Computed values

At the MACE-MPA-0 (machine-learned potential) level, monoclinic GaB₅P₆ (space group Cm) (+1.5% biaxial strain in the (001) plane, other dimensions held) shows an E_strain of 5.438 meV atom⁻¹ and an average in-plane stress (tensile positive) of 4.366 GPa.
At the SCC-DFTB (tight binding) level, BC8 Si (-2% biaxial strain in the (001) plane) shows an E_strain of 10.50 meV atom⁻¹ and an average in-plane stress (tensile positive) of -4.674 GPa.
At the EAM (force field) level, monoclinic W₃Mo₂ (space group C2/m) (-0.8% biaxial strain in the (001) plane) shows an E_strain of 3.369 meV atom⁻¹ and an average in-plane stress (tensile positive) of -4.285 GPa.
At the PBEsol level, MgCd4Zn3O8 (space group Pm) (-2.4% uniaxial strain along [001]) shows an E_strain of 1.949 meV atom⁻¹ and a uniaxial tensile stress (negative in compression) of -1.750 GPa.
At the LDA level, InGaO3 (space group Cm) (+3% uniaxial strain along [001], other dimensions held) shows an E_strain of 8.790 meV atom⁻¹ and a uniaxial tensile stress (negative in compression) of 7.552 GPa.
According to MACE-MPA-0 (machine-learned potential), orthorhombic WMoO₅ (space group Amm2) (-1.5% biaxial strain in the (100) plane) has an E_strain of 7.613 meV atom⁻¹ and an average in-plane stress (tensile positive) of -5.881 GPa.
At the GFN1-xTB (tight binding) level, trigonal WMoS₄ (space group P3̄m1) (-2% biaxial strain in the (0001) plane) (remark: doubtful: it relaxed to a cell whose proportions differ from the given one's by over 8%) shows an E_strain of 9.579 meV atom⁻¹ and an average in-plane stress (tensile positive) of -4.598 GPa.
At the PET-OMat-S (machine-learned potential) level, Al3InP4 (space group Amm2) (+1.5% uniaxial strain along [100]) shows an E_strain of 1.641 meV atom⁻¹ and a uniaxial tensile stress (negative in compression) of 1.574 GPa.